Calculations on the recoil ejection of CH3 from the surface of Si(111), with one CH3 on each top Si atom (COM kick to CH3 along the outward normal, 1 C-Si bond to slab, group's C at depth 0.40 Å from topmost atom, A_cell = 1.15 nm², T = 0 K) with r²SCAN (remark: Bader's method divides the host's own bonds unreliably) yield an average net atomic charge (Bader) per Si atom bonded to it before the recoil is applied of 0.59 e.